| Formula | Symmetry | System | Functional | Remark | Result |
|---|---|---|---|---|---|
| WMoN | I41md | +1% [110] uniaxial strain | PET-MAD-S 1.6 (machine-learned potential) | - | E(ε) − E(0) 1.258 meV atom⁻¹; axial stress under uniaxial loading (tensile positive) 3.192 GPa |
| Ga4SbAs2P | P-42m | +3% (001) biaxial strain | DFT-PBE | - | E(ε) − E(0) 12.85 meV atom⁻¹; mean in-plane normal stress in the tension-positive convention 2.757 GPa |
| A-type lutetia | - | +1.5% (0001) biaxial strain, out-of-plane dimension fixed | PBE+D3 | - | E(ε) − E(0) 7.303 meV atom⁻¹; mean in-plane normal stress in the tension-positive convention 5.679 GPa |
| Mg7Li | P-6m2 | -1.5% (0001) biaxial strain, out-of-plane dimension fixed | PET-MAD-S 1.6 (machine-learned potential) | - | E(ε) − E(0) 3.011 meV atom⁻¹; mean in-plane normal stress in the tension-positive convention -1.489 GPa |
| InGaSe2 | - | sheet, uniaxially strained by -1% along a shortest lattice vector | PET-OMat-S+D3(BJ) (machine-learned potential) | - | E(ε) − E(0) 0.589 meV atom⁻¹; in-plane uniaxial stress (+ tensile, − compressive) -0.578 N/m |
| SnGeSi | Imm2 | +1.6% (100) biaxial strain | GFN1-xTB (tight binding) | - | E(ε) − E(0) 4.621 meV atom⁻¹; mean in-plane normal stress in the tension-positive convention 1.628 GPa |
| Tl2Ga2SbBi3 | Pm | -3.6% (001) biaxial strain | PET-OMat-S (machine-learned potential) | doubtful: it relaxed to a cell whose proportions differ from the given one's by over 8% | E(ε) − E(0) 6.998 meV atom⁻¹; mean in-plane normal stress in the tension-positive convention -0.982 GPa |
| Sn3GeSi2 | P3m1 | +1% (10-10) biaxial strain, out-of-plane dimension fixed | SevenNet-l3i5 (machine-learned potential) | - | E(ε) − E(0) 1.959 meV atom⁻¹; mean in-plane normal stress in the tension-positive convention 1.087 GPa |
| tantalum nitride | I41md | -0.5% (110) biaxial strain | DFT-PBE | - | E(ε) − E(0) 1.256 meV atom⁻¹; mean in-plane normal stress in the tension-positive convention -3.738 GPa |
| GeSi3 | R3m | -2% biaxial strain in the (0001) plane | PET-OMat-S (machine-learned potential) | - | E(ε) − E(0) 10.58 meV atom⁻¹; mean in-plane normal stress in the tension-positive convention -4.131 GPa |
| Co10NiCu | P3m1 | -0.8% (0001) biaxial strain | EAM (force field) | - | E(ε) − E(0) 1.585 meV atom⁻¹; mean in-plane normal stress in the tension-positive convention -2.910 GPa |
| PdNiSi2 | Pmc21 | -0.8% [100] uniaxial strain | PET-MAD-S 1.6 (machine-learned potential) | - | E(ε) − E(0) 0.213 meV atom⁻¹; axial stress under uniaxial loading (tensile positive) -0.641 GPa |